First-principles data

Compound  Space group  Functional  Maximum sphere-projected spin moment [Bohr magnetons]
C1 Gd3 I3  P2<sub>1</sub>/m  r2SCAN+rVV10  7.04